With HSE06-D3(BJ)//r2SCAN+rVV10, we obtain for the reaction Zn-O-H* + SiH3(NiPr2) → Zn-O-SiH3* + HNiPr2 (next cycle's ligand exchange; following O-H* + ZnMe2 → O-ZnMe* + CH4 and then O-ZnMe* + H2O → O-Zn(OH)* + CH4; the grafted Zn is bonded to one O and one OH of the surface) on α-cristobalite SiO2(101) with 4.9 single silanols per nm² (1.63 nm² cell) (remark: not checked against measurements; the reference surface relaxed to a lower form) a binding energy of the reactant to the surface (negative if bound) of -0.79 eV, an energy of reaction ΔEr (reactants and products both separated) of -0.56 eV, a ΔE (separated reactants → adsorbed products, before desorption) of -1.06 eV and a desorption energy of the gaseous byproduct of 0.49 eV.
Calculations on the reaction Si-H* + Fe(iPr-amd)2 → Si-Fe(iPr-amd)* + HiPr-amd (ligand exchange on a hydrogen-ended surface; iPr-amd = N,N'-diisopropylacetamidinato) on H-passivated Si(100)-(2×1), each dimer atom bonded to one H (1.18 nm² surface cell) with rev-vdW-DF2//r2SCAN+rVV10 (remark: not checked against measurements) yield an E_ads of the unreacted molecule (negative = bound) of -0.81 eV, an E_rxn (separated products vs. separated reactants) of 0.44 eV, an E_rxn at the most stable site found (separated products vs. separated reactants) of 0.25 eV, a reaction energy ΔE, separated reactants → adsorbed products (before desorption) of -0.97 eV and a desorption energy E_des (gaseous product) of 1.41 eV.
Calculations on the etch step (*Ge)2GeI2 + I2(g) → (*Ge)GeI3 + *GeI (I2 breaking the Ge-Ge back bond; once the site has reacted with 1 HI) on Ge(111):H with one H per top Ge (1.25 nm² surface cell) with HSE06-D3(BJ)//r2SCAN+rVV10 (remark: not checked against measurements) yield an adsorption energy E_ads prior to reaction, with negative values for exothermic adsorption of -0.78 eV.
With rev-vdW-DF2//r2SCAN+rVV10, we obtain for the reaction BCl3 → BCl2* + Cl* (dissociative adsorption) on bare β-Si3N4(0001) (1.50 nm² cell) (remark: not checked against measurements) a binding energy of the reactant to the surface (negative if bound) of -1.68 eV and a reaction energy ΔEr with respect to the isolated reactants of -4.11 eV.